Relaxed structures from a DFT study of the aqueous oxidation of the Ge-H bond of Ge(GeH3)(SiH3)2-H (a cluster model of SiGe) by peracetic acid; 3 further explicit waters, one-step oxidation

They can include metastable forms and fragments. Learned potentials proposed many of the starting structures.

The products' complex (2 C, 2 Ge, 20 H, 6 O and 2 Si atoms, singlet), relaxed in B3LYP-D4 in a continuum of water:
32
pbc="F F F"
Si -3.653 -0.839 -0.366
Ge -1.511 -1.007 0.704
Si -1.291 0.253 2.738
Ge -0.634 -3.282 0.836
H 1.151 -0.084 0.079
O -0.313 -0.205 -0.479
O 1.759 2.105 0.831
C 2.457 1.096 0.938
C 3.793 1.088 1.623
O 2.092 -0.084 0.474
O 0.451 1.859 -3.518
O -0.387 2.439 -0.934
O 0.169 -0.856 -3.062
H -4.014 0.589 -0.566
H -4.687 -1.491 0.478
H -3.6 -1.515 -1.688
H 0.106 0.159 3.232
H -1.623 1.679 2.488
H -2.213 -0.289 3.769
H -0.639 -3.919 -0.567
H 0.81 -3.252 1.373
H -1.51 -4.127 1.78
H -0.516 0.756 -0.643
H 4.12 2.11 1.844
H 4.536 0.572 0.998
H 3.701 0.519 2.563
H 1.385 2.032 -3.71
H 0.382 0.875 -3.443
H 0.401 2.434 -0.349
H -0.033 2.347 -1.85
H -0.631 -1.224 -3.468
H -0.06 -0.734 -2.106
